PET-OMAD-S (machine-learned potential) run on Si5S6 in C2/m, -0.8% [100] uniaxial strain finished: E_strain = 0.268 meV/atom, uniaxial tensile stress (negative in compression) = -0.631 GPa
Stillinger-Weber (force field) run on CdHg3Zn3Te7 in R3m, +2.4% biaxial strain in the (0001) plane, other dimensions held finished: E_strain = 12.61 meV/atom, half-trace of the in-plane stress tensor (compression negative) = 2.570 GPa
SevenNet-l3i5 (machine-learned potential) run on lead titanium tin oxide PbTi2SnO6 in Amm2, -0.5% [100] uniaxial strain finished: E_strain = 0.101 meV/atom, uniaxial tensile stress (negative in compression) = -0.461 GPa
GGA-PBEsol run on B2 MnPd in Pm-3m, biaxially strained by +2.4% in the (001) plane (remark: not the ground state; doubtful) finished: E_strain = -3.765 meV/atom
rev-vdW-DF2 run on Se in C222_1, +1% [100] uniaxial strain finished: E_strain = 0.286 meV/atom, uniaxial tensile stress (negative in compression) = 0.420 GPa
EAM (force field) run on Co-Pt compound CoPt in P-3m1, biaxially strained by +1% in the (0001) plane, cell otherwise fixed finished: E_strain = 4.328 meV/atom, half-trace of the in-plane stress tensor (compression negative) = 5.246 GPa
GGA-PBEsol run on calcium gallium oxide CaGa4O7 in C2/c, +0.5% [010] uniaxial strain finished: E_strain = 0.102 meV/atom, uniaxial tensile stress (negative in compression) = 0.587 GPa
BEEF-vdW run on Ga2TeS in P-3m1, +1.6% uniaxial strain along [1-100], other dimensions held finished: E_strain = 1.208 meV/atom, uniaxial tensile stress (negative in compression) = 1.042 GPa
LDA run on ZrTeSe4 in C2/m, -3% biaxial strain in the (100) plane finished: E_strain = 17.78 meV/atom, half-trace of the in-plane stress tensor (compression negative) = -3.880 GPa
SevenNet-l3i5 (machine-learned potential) run on UReB3 in P63/mmc, +1.2% biaxial strain in the (0001) plane finished: E_strain = 5.477 meV/atom, half-trace of the in-plane stress tensor (compression negative) = 6.367 GPa
rMS-RPBEl run on W-Co-Zn compound WCo2Zn in P4/mmm, biaxially strained by -2.4% in the (001) plane (remark: doubtful) finished: E_strain = 12.50 meV/atom
GFN1-xTB (tight binding) run on InAl5As3P3 in P3m1, -2.25% [11-20] uniaxial strain finished: E_strain = 2.656 meV/atom, uniaxial tensile stress (negative in compression) = -1.769 GPa
PET-MAD-S 1.6 (machine-learned potential) run on Ti-W-Pt-Al compound TiWPt2Al4 in Pmm2, biaxially strained by -3% in the (001) plane, cell otherwise fixed finished: E_strain = 35.03 meV/atom, half-trace of the in-plane stress tensor (compression negative) = -13.23 GPa
MACE-MPA-0+D3(BJ) (machine-learned potential) run on C4H9PO4S in Pc, +3% uniaxial strain along [001], other dimensions held finished: E_strain = 0.745 meV/atom, uniaxial tensile stress (negative in compression) = 0.715 GPa
CHGNet 0.3.0 (machine-learned potential) run on ordered Rb0.5K0.5CO in Cmcm, +3% axial strain along [010] at fixed cross-section finished: E_strain = 2.762 meV/atom, uniaxial tensile stress (negative in compression) = 1.463 GPa
rigid-ion Morse (force field) run on barium zinc oxide BaZnO2 in P3_121, +2% axial strain along [0001] at fixed cross-section finished: E_strain = 2.079 meV/atom, uniaxial tensile stress (negative in compression) = 1.912 GPa
MACE-MPA-0 (machine-learned potential) run on Yb-Co-Ga compound YbCo2Ga2 in I4/mmm, biaxially strained by -3% in the (001) plane finished: E_strain = 10.22 meV/atom, half-trace of the in-plane stress tensor (compression negative) = -3.239 GPa
SevenNet-l3i5 (machine-learned potential) run on ordered Hf0.5Ti0.5MoO5 in P-1, +2.4% axial strain along [001] at fixed cross-section finished: E_strain = 6.390 meV/atom, uniaxial tensile stress (negative in compression) = 5.049 GPa
MS-B86bl run on sodium calcium iridium hydride NaCaIrH6 in P4/nmm, biaxially strained by +1.6% in the (001) plane finished: E_strain = 1.289 meV/atom, half-trace of the in-plane stress tensor (compression negative) = 1.368 GPa
PET-OMat-S (machine-learned potential) run on Cu2CrSiSe4 in Pmn2_1, biaxially strained by +3.6% in the (100) plane, cell otherwise fixed finished: E_strain = 21.98 meV/atom, half-trace of the in-plane stress tensor (compression negative) = 4.145 GPa
PET-OMat-S+D3(BJ) (machine-learned potential) run on tin platinum sulfide Sn2PtS6 in C2/m, biaxially strained by -1.5% in the (001) plane finished: E_strain = 2.587 meV/atom, half-trace of the in-plane stress tensor (compression negative) = -1.388 GPa
PET-OMat-S (machine-learned potential) run on cobalt copper selenide Co4CuSe8 in F-43m, +1.2% [001] uniaxial strain finished: E_strain = 0.414 meV/atom, uniaxial tensile stress (negative in compression) = 0.566 GPa
MACE-MPA-0 (machine-learned potential) run on A15 Cr3Si, biaxially strained by +3% in the (001) plane finished: E_strain = 29.45 meV/atom, half-trace of the in-plane stress tensor (compression negative) = 13.10 GPa
SevenNet-l3i5 (machine-learned potential) run on ordered Pb2CdTe2.5Se0.5 in C2/m, biaxially strained by -3% in the (001) plane finished: E_strain = 10.12 meV/atom, half-trace of the in-plane stress tensor (compression negative) = -1.716 GPa